DFT results

Crystal	Symmetry	Functional	Result
KGdSe2	R-3m	r2SCAN+rVV10	mean electron effective mass 0.71 m_e
YGdH$_{2}$Br$_{4}$	P$\bar{6}$m2	r2SCAN+rVV10	electrons per atom (filled shells, Br 4p) 5.3; band centre from the valence band top (filled shells, Br 4p) -2.08 eV